DFT results

gaseous Si(GeH3)(NMe2)3 (name: tris(dimethylamino)(germyl)silane) was studied in ωB97M-V//ωB97X-D3(BJ), where its positive-ion energy change on relaxing from the neutral's geometry equals -0.42 eV. gaseous As(NHMe)3 (name: tris(methylamino)arsine) was studied in ωB97M-V//ωB97X-D3(BJ), where its positive-ion energy change on relaxing from the neutral's geometry equals -0.54 eV.